At the DFT-PBEsol level, Ir2Pb2O5 in #123 shows a DOS near EF (about ±0.2 eV) of 0.605 states/eV per atom, a spin polarization near the Fermi level of -18.72 % and a largest on-site spin moment of 0.507 μ_B. According to DFT (LDA), TiC in P63/mmc has a DOS near EF (about ±0.2 eV) of 0.132 states/eV per atom. According to DFT-r2SCAN, layered perovskite VSr2O4 has a DOS near EF (about ±0.2 eV) of 0.285 states/eV per atom, a spin polarization near the Fermi level of 94.70 % and a largest on-site spin moment of 0.784 μ_B. At the PW91 level, a 2D sheet of VMoS4 (+1.6% in-plane uniaxial strain perpendicular to the shortest lattice vector) shows a DOS near EF (about ±0.2 eV) of 0.520 states/eV per atom. According to DFT (LDA), Mg4Sb2Se in #123 has a DOS near EF (about ±0.2 eV) of 0.378 states/eV per atom. At the DFT-r2SCAN level, NbV2N3 in #164 shows a DOS near EF (about ±0.2 eV) of 0.702 states/eV per atom. At the r2SCAN+D4 level, copper(I) gallium oxide in #99 shows a DOS near EF (about ±0.2 eV) of 0.355 states/eV per atom and an avg. Fermi velocity vF of 5.135 10⁵ m/s. According to PBE+D3(BJ), zinc tin nitride in #187 has a DOS near EF (about ±0.2 eV) of 0.264 states/eV per atom. At the RPBE level, WNbSe4 in #8 shows a DOS near EF (about ±0.2 eV) of 0.503 states/eV per atom. At the DFT-PBEsol level, MoW2N3 in #187 shows a DOS near EF (about ±0.2 eV) of 0.524 states/eV per atom, a VRH shear modulus G of 171.9 GPa, an isotropic Young's modulus in the Voigt–Reuss–Hill (VRH) scheme of 448.9 GPa, an elastic stiffness coefficient c11 of 674.9 GPa, an elastic stiffness coefficient c12 of 197.4 GPa and an elastic stiffness coefficient c13 of 251.3 GPa. According to DFT-r2SCAN, Co4GeTi in P-6m2 has a DOS near EF (about ±0.2 eV) of 1.202 states/eV per atom, a spin polarization near the Fermi level of -45.31 % and a largest on-site spin moment of 1.475 μ_B. According to DFT-PBE, Sn3CGe2 in #156 (remark: doubtful) has a DOS near EF (about ±0.2 eV) of 0.126 states/eV per atom. According to LAK, A15 V3Sn in Pm-3n has a DOS near EF (about ±0.2 eV) of 1.285 states/eV per atom. According to DFT-PBEsol, WTa4CN4 in #156 has a DOS near EF (about ±0.2 eV) of 0.213 states/eV per atom. At the DFT-PBEsol level, BiGa3Hg3Li in #99 (lattice fixed to that of LiTl3Ga3Bi) shows a DOS near EF (about ±0.2 eV) of 0.475 states/eV per atom. At the DFT-PBEsol level, NbLiNCl in #187 (pressure: 9 GPa) shows a DOS near EF (about ±0.2 eV) of 0.502 states/eV per atom.